Calculated properties

formula & space group & system & functional & ΔV/V [%] \\
\hline
Al3CuNi & P3m1, no. 156 & at p = 5 GPa & DFT-PBEsol & -3.528 \\
HgSiBi2 & P3m1, no. 156 & at p = 4.5 GPa & DFT-PBEsol & -8.885 \\
BePb4SSe4 & I4mm & at 3 GPa & rev-vdW-DF2 & -6.316 \\
Al2PAs & P3m1, no. 156 & at p = 1 GPa & DFT-PBE & -1.297 \\
PbSiGe2 & P3m1, no. 156 & at p = 6 GPa & DFT-PBE & -9.240 \\
Sn2SSe2Te & P3m1, no. 156 & at p = 2 GPa & PBE+D3(BJ) & -4.883 \\
SiWO5 & I4mm, no. 107 & at p = 3 GPa & DFT-PBE & -1.912 \\
ZnCdSSe & P3m1, no. 156 & at p = 4 GPa & DFT-PBEsol & -5.672 \\
W2MoReSe8 & P3m1 & at 2 GPa & PBE+D3(BJ) & -3.431 \\
4H-silicon carbide & P6_3mc, no. 186 & at p = 5 GPa & DFT-PBEsol & -2.134 \\
AlScLa2O6 & P4/mmm, no. 123 & at p = 10 GPa & DFT-PBE & -5.096 \\
SbTaAs2Cl2 & P3m1, no. 156 & at p = 2 GPa & PBE+D3(BJ) & -4.789 \\
AlB2N3 & P63/mmc & at 6 GPa & PBE+D3(BJ) & -12.76 \\
ZrTaNb4N6 & P3m1 & at 10 GPa & DFT-PBE & -3.075 \\
Si6CGe5 & P3m1 & at 2 GPa & DFT-PBE & -2.312 \\
AlInSb2 & R3m, no. 160 & at p = 1 GPa & DFT-PBE & -2.211 \\
Ge2Si5C5 & P3m1, no. 156 & at p = 0.5 GPa & r2SCAN+rVV10 & -0.583 \\
BiSbTe3 & R3m, no. 160 & at p = 2 GPa & DFT-PBEsol & -3.208 \\
GeSi4C5 & R3m, no. 160 & at p = 6 GPa & rev-vdW-DF2 & -3.971 \\
NbZrSr2O6 & P4/mmm, no. 123 & at p = 2 GPa & DFT-PBE & -1.206 \\
Al2Ga6TeSe7 & P3m1, no. 156 & at p = 8 GPa & r2SCAN+D3(BJ) & -14.31 \\
In2Al4NSb5 & P3m1 & at 1.5 GPa & DFT-PBEsol & -2.718 \\
ZrTiSr2O6 & P4/mmm, no. 123 & at p = 1.5 GPa & DFT-PBEsol & -0.851 \\
SnMgO2 & P4mm, no. 99 & at p = 4 GPa & PBE+D3(BJ) & -11.99 \\
HfMoCN & P-6 & at 12 GPa & DFT (r2SCAN) & -4.080 \\
Pd3Pt2Ge2Si3 & P3m1, no. 156 & at p = 5 GPa & DFT (r2SCAN) & -3.708 \\
SrBi2Ta2O9 & I4/mmm & at 2 GPa & DFT (r2SCAN) & -1.510 \\
wurtzite cadmium telluride & - & at p = 2 GPa & DFT-PBEsol & -4.256 \\
HfZr2SnS8 & I-4 & at 4 GPa & DFT-PBEsol & -3.615 \\
AlTi2Hf2N3 & P-3m1, no. 164 & at p = 16 GPa & DFT-PBEsol & -6.483 \\
HfGeTiSiO8 & I-4m2 & at 10 GPa & DFT-PBEsol & -4.652 \\
WSnLi2O6 & P4/m, no. 83 & at p = 5 GPa & DFT-PBEsol & -3.097 \\